First-principles data

With ωB97M-V/C-PCM//B3LYP-D4, we obtain for the NH3-assisted Ga-P hydrolysis step in aqueous etching of GaP (modeled by the Ga(OH)2(H2O)-PH2 cluster) (hydrolytic pathway, 1 M etchant, 3 added explicit waters) (remark: this method missed its lab check; in ωB97M-V/SMD it lies below a neighboring minimum, so is no barrier from that side; includes the metal's uptake of water; the metal may hold too few waters) a Gibbs energy of the second transition state relative to the separated reactants (Ga-P breaks and H transfer, 25 °C) of -3.9 kJ/mol. With HSE06 on r2SCAN geometries, we obtain for an O atom (bonded to 2 In and 2 Zn; 3.24 Å from the defect) at an O vacancy holding one H (charge +1; as H on metal; the missing O was bonded to 1 In, 1 Ga and 1 Zn; nearest metals Ga at 1.9 Å, Zn at 2.3 Å, In at 2.6 Å, Zn at 3.0 Å and In at 3.5 Å) in amorphous mixed oxide of indium, gallium and zinc in the atomic proportions 4:2:3 (remark: such values missed their lab check; a learned potential made the glass) a quadrupole coupling C_Q of ¹⁷O of -2.78 MHz.